amorphous 2:1:1 indium-gallium-zinc oxide, O atom (bonded to 2 In and 1 Ga; 3.99 Å from the defect) at an O vacancy (charge +2; the missing O was bonded to 4 In; nearest metals In at 2.1 Å, In at 2.5 Å, In at 2.6 Å, In at 2.7 Å and Zn at 3.6 Å) by HSE06 on r²SCAN geometries (remark: such values missed their lab check; a learned potential made the glass) → oxygen-17 quadrupolar coupling C_Q 5.14 MHz
Mg-doped rutile TiO2 with 1 Mg replacing Ti and 1 O vacancy per 8 formula units, lowest-energy arrangement considered, +2% biaxial epitaxial strain, (001) film, space group Cm, ideal rutile axes ordered a ≤ b, single-domain state at 0 K with strain held fixed by r²SCAN+rVV10 with PBEsol's Born charges and ε∞ (remark: this method missed its lab check; functionals disagree on whether it's polar; the cell is polar, so this may be a frozen ferroelectric's response; undoped rutile TiO2 comes out much too soft) → mean static dielectric constant ε0 96.5, zero-frequency dielectric constant for E ⊥ film plane 114, static εr (E ∥ a) 87.6, static dielectric constant along b 87.6, static relative permittivity along the c axis 114
wurtzite AlN with Ge on 18.8% of the cation sites and compensating vacancies on 6.25% of the cation sites, stress-free, one quasi-random Al36Ge9N48 cell by DFT (r2SCAN) (remark: the same calculation in r2SCAN+rVV10 missed its lab check) → optical dielectric constant normal to the c-axis 4.39, εzz^∞ (z ∥ c) 4.55
gas-phase ion-pair dissociation e⁻ + NbH3 → NbH2⁺ (rearranged) + H⁻ + e⁻ by CCSD(T)//ωB97X-D3(BJ) (remark: not checked against measurements; a structure keeps a stray imaginary mode) → thermodynamic threshold (T = 0 K) 9.12 eV
tetragonal (P42/nmc) HfO2 with Mg on 3.12% of the cation sites and compensating vacancies on 1.56% of the O sites, clamped to the polar phase's (001) plane at -3% biaxial strain, in its own lowest orientation, one quasi-random Hf31MgO63 cell by DFT (r2SCAN) (remark: not checked against measurements; the tetragonal cell is distorted, and is tetragonal only on average) → pseudocubic short-axis length 4.877 Å, intermediate pseudo-cubic cell parameter 5.082 Å, largest pseudocubic lattice parameter 5.253 Å
wurtzite zinc oxide (P6_3mc), N dopant on an O site adjacent to a native Zn interstitial, charge +2, spin 1/2, about C1 symmetry, nucleus: O with 4 Zn at 1.94 to 1.99 Å, 3.18 Å from the atom with the most spin by PBEsol on HSE06 geometries → ¹⁷O hyperfine coupling (Axx + Ayy + Azz)/3 -5.69 MHz, oxygen-17 anisotropic hyperfine constant b, defined by A∥ = a + 2b -8.58 MHz, CQ(¹⁷O) -0.57 MHz, ∫(ρ↑ − ρ↓) dV over the atom's Voronoi cell 0.052 electrons
β-Si3N4 (P63/m), interstitial Pt, net spin 1 μB at charge +1 and 0 μB at charge 0 by hybrid DFT (HSE06) → configuration-coordinate difference ΔQ between the q = +1 and q = 0 equilibrium geometries 10.04 amu^½ Å, largest atom displacement on changing charge state, +1/0 0.69 Å
gaseous MoO(OMe)⁻, triplet, anion of: methoxooxomolybdenum by B2GP-PLYP-D3(BJ)//ωB97X-D3(BJ) (remark: the singlet is spin-contaminated, so the true gap is probably about twice this) → relative electronic energy of the singlet (triplet = 0) 0.28 eV
aluminum (Fm-3m), Al-site Zn impurity at the edge dislocation (b = 1/2⟨110⟩), slip vector 1/2⟨110⟩ on (111), line sense along ⟨112⟩, one defect per 9.8 Å of dislocation length by r²SCAN on PBEsol geometries (remark: this method missed its lab check) → segregation energy to the dislocation, sign chosen so that positive means attraction 0.10 eV
a-In-Zn-O (cation ratio In:Zn = 1:2), Zn atom (bonded to 4 O; 3.24 Å from the defect) at interstitial H (charge -1; as H on metal; nearest metals In at 1.9 Å, In at 1.9 Å, In at 3.1 Å, Zn at 3.1 Å and Zn at 3.2 Å) by DFT (r2SCAN) (remark: not checked against measurements; a learned potential made the glass; usually not the lowest form at this charge; without the cell's charged background, about 0.2 eV higher per unit of positive charge; with the core hole its sign may differ) → initial-state Zn 1s core-level binding energy shift relative to the Zn average in the defect-free film 0.02 eV, initial-state Zn 1s core-level binding energy shift relative to the same atom in the defect-free structure -0.11 eV
α-PbO2-type TiO2 with 2 W for Ti and 1 Ti vacancy in 8 formula units, most stable of the configurations tested, unstressed, P1 space group by r²SCAN+rVV10 (remark: not checked against measurements; the α-PbO2-type cell's phonons weren't tested) → smallest unit-cell parameter 4.565 Å, middle lattice parameter 4.917 Å, length of the longest cell axis 5.602 Å, cell volume per formula unit 31.42 Å3, largest deviation of an atom from its ideal position 0.22 Å
gas-phase reaction Y(iPr)Cl2 → YCl2 + iPr by CCSD(T)//PBE0-D3(BJ) (remark: not checked against measurements) → reaction enthalpy for bond cleavage at 298 K 260.4 kJ mol⁻¹
gas-phase dissociative ionization e⁻ + GeMe3(NCO) → GeMe3 + NCO⁺ + 2 e⁻ by PBE0-D3(BJ)//ωB97X-D3(BJ) (remark: not checked against measurements) → thermodynamic threshold (T = 0 K) 16.20 eV
clean Ir(111) slab, etch step HF(g) → F (on 1 Ir) + H (on 1 Ir) (HF breaking its H-F bond), 1.02 nm² surface cell by RPBE//r²SCAN+rVV10 (remark: not checked against measurements) → binding energy of the reactant on the surface before reaction (negative if bound) 0.11 eV, reaction energy relative to the separated reactants 0.27 eV
3C-silicon carbide, Ba dopant on a C site by DFT (r2SCAN) → nearest-neighbour Ba–Si distance, charge state +1 2.78 Å, off-center displacement of Ba (charge state +1) 0.04 Å
GeH4 adsorbed at the bare (-111) face of monoclinic HfO2, not dissociated, surface concentration 0.76E14 cm-2 by RPBE-D3//r²SCAN+rVV10 (remark: not checked against measurements) → electronic adsorption energy ΔE_ads, exothermic negative -0.36 eV
zirconium silicate (I4_1/amd), oxygen divacancy, minimum-energy configuration at every charge state by DD-r²SCAN (remark: the supercell may bias an open shell's anisotropy; not checked against measurements) → gradient of formation energy against tensile biaxial strain, (001) plane, charge +1, p-type limit (EF at VBM) -17 meV/%, strain sensitivity of the defect formation energy under [100] uniaxial tensile stress, signed minimum over orientations (q = +1, Fermi level at VBM) -36 meV/%, strain coefficient of the formation energy (tension positive) for uniaxial loading along [100] with free lateral relaxation, most positive over orientations, charge +1, Fermi level at EV 20 meV/%
α-cristobalite SiO2(101) with 4.9 single silanols per nm², reaction O-H* + SiMe3(NC4H8) → O-SiMe3* + pyrrolidine (first ligand exchange), 1.63 nm² cell by rev-vdW-DF2//r²SCAN+rVV10 (remark: not checked against measurements; the by-product is still bonded) → pre-desorption reaction energy, from separated reactants to adsorbed products -0.49 eV
adsorbate-free Cu(111) surface, ordered monolayer of the alkyne C20H38 (R-C≡CH → RCC* + ½ H2, R = octadecyl), 4.55 × 10¹⁴ molecules/cm², 1 per cell by optB88-vdW on rev-vdW-DF2 geometries (remark: not checked against measurements; noisy by about 0.05 eV) → Φ_bare 5.08 eV
an O vacancy with added S near the interface of amorphous SiO2 on amorphous InGaZnO4 (model 2), 6.6 Å into the amorphous InGaZnO4 from interface 1 by hybrid DFT (HSE06) (remark: one site in one model; a metastable level; the glass itself may hold the carrier; this method missed its lab check) → +2/+1 CTL referenced to the VBM of amorphous InGaZnO4 2.35 eV, +1/0 CTL referenced to the VBM of amorphous InGaZnO4 0.74 eV
Ru(0001)-p(2×2)-O (θ = 1/4, hcp sites), surface Ru atom (bonded to 9 Ru, and to O of the adsorbate; 1.2 Å below the adsorbate-free surface's top heavy atom) beside intact adsorbed EtCOOH, surface coverage 0.99 nm⁻² by PBEsol ΔSCF on r²SCAN+rVV10 geometries (remark: its lab check passed, but had no case like this) → Ru 3d5/2 XPS peak position on a Fermi-referenced binding-energy scale calibrated with one measured line 279.80 eV, ΔBE(Ru 3d5/2) vs. the substrate peak -0.19 eV
CuAu-I ordered InGaAs2 (P-4m2), Si interstitial, ordered phase of the alloy, lowest-energy point on the hopping path by DFT (r2SCAN) (remark: a rival form or path lies close; not checked against measurements) → lowest principal value of the defect elastic dipole, q = +2, Fermi energy at the valence-band maximum (expansion positive) 8.1 eV, middle of the three eigenvalues of the elastic dipole P, charge state q = +2, Fermi level pinned at the VBM, P > 0 for expansion 12.5 eV, highest principal component of the elastic dipole tensor, P_max (charge state +2, Fermi level at the valence band maximum, positive for expansion of the host) 12.5 eV
NbAl3 (I4/mmm), (211) surface, outer planes as cut: Nb/Al/Al/Al at depths of 0.0/0.4/0.8/1.3 Å, axes: 3.8 × 3.8 × 8.6 Å by optB88-vdW//rev-vdW-DF2 (remark: not checked against measurements) → surface energy per unit area (at mid-range chemical potentials) 2.5 J/m²
B + In system (two neutral atoms in free space), CM-frame energies, classical scattering off the repulsive wall of the lowest electronic state found by scalar-relativistic ωB97M-V (remark: not checked against measurements) → σMT(E = 100 eV) 2.56 Å², σMT(E = 300 eV) 1.44 Å², σMT(E = 1000 eV) 0.672 Å², σMT(E = 3000 eV) 0.285 Å²
polar Pca2₁ phase of ZrO2 with 6.25 cat.% Si, ε = 0% (biaxial), (111) film, Zr30Si2O64 SQS supercell, uniform P reversal, oxygen moving across the cation planes via a Pbcm structure by DFT (LDA) (remark: not checked against measurements) → transition-state energy for polarization switching, relative to the initial polar state 165.3 meV per formula unit, E_reversed − E_initial (dopants fixed in place) 0.3 meV per formula unit, ½ΔP on switching, c-axis component 78.4 μC cm⁻²
Ga-doped wurtzite Al0.75Sc0.25N with Ga on 8.33% of cation sites, (0001) growth plane, +1% biaxial strain, disorder represented by a single quasi-random Al32Sc12Ga4N48 supercell by DFT (LDA) (remark: not checked against measurements) → a-axis length 3.236 Å, unit-cell dimension along the c axis 4.915 Å
indium phosphide (F-43m), coherent twin interface on the (111) plane, rotation twin, 2% biaxial tensile strain in the plane by LDA on r²SCAN geometries (remark: not checked against measurements) → fault energy per unit area 15.0 mJ/m²
NF3 on the clean bixbyite Y2O3(111) surface, coverage 0.52 per nm², reacted: split into NOF (with O from the surface, on Y) and 2 × F (on Y), 2 F-N bonds opened by HSE06-D3//r²SCAN+rVV10 (remark: not checked against measurements; other products may be lower) → energy change on reactive adsorption of the gas-phase molecule (negative if exothermic) -6.02 eV
reaction Ti(CH3)2(Cp)* → Ti(CH3)2* + (Cp)* on Si-terminated C54-TiSi2(111) by harmonic transition-state theory on RPBE//rev-vdW-DF2 (remark: the surface itself rearranges; the path may rise further; only an estimate, as no saddle converged) → log10 of the reverse rate coefficient in s⁻¹ per surface site at 300 °C, for unit coverages of the reacting species 3.7
iridium monosilicide (Pnma), freestanding nanowire (growth direction [010], diameter 0.47 nm), periodic Ir2Si2 cell of 4 atoms, current parallel to the wire, at 300 K by DFT (r2SCAN) (remark: not checked against measurements; very sensitive to the Fermi level) → ballistic conductance G with a rigid -0.2 eV shift of the Fermi level 0.693 G₀, ballistic conductance G with a rigid -0.1 eV shift of the Fermi level 0.991 G₀, ballistic conductance G with a rigid +0.1 eV shift of the Fermi level 1.95 G₀, ballistic conductance G with a rigid +0.2 eV shift of the Fermi level 2.01 G₀
the aqueous cleavage of the Si-Cl bond of SiH3-Cl by water, 3 further explicit waters, in pure water, associative path by ωB97M-V/SMD//B3LYP-D4 (remark: this method missed its lab check; no saddle was found, so a constrained structure stands in for it) → electronic energy change from the separated reactants to the first transition state (forming the Si-O bond) -12.5 kJ mol⁻¹
Zn(C2H6O2)(H2O)4²⁺ (aq), octahedral, singlet, ligand bound by 2 alcohol OH, protonated at coordinated alcohol O ×2; ligand, in any protonation state: ethylene glycol by ωB97M-V/SMD//B3LYP-D4 with 12 explicit outer waters → total IAO charge on the outer water molecules 0.53 e